OH-terminated α-cristobalite SiO2(101) (single silanols, 4.9 OH/nm²), MoO2Cl2 adsorbed on a full inhibitor layer of (dimethylamino)trimethylsilane (bound by SiMe3(NMe2) + H* → SiC3H9* + C2H7N; 2.5 per nm²), less one molecule per cell,, 1.63 nm² cell, gas at 10 Pa
functional: transition-state theory on ωB97M-V//r²SCAN+rVV10
remark: not checked against measurements; with estimated vibrations
log10 θeq of the intact molecule at 400 °C, neglecting reactions: -8.5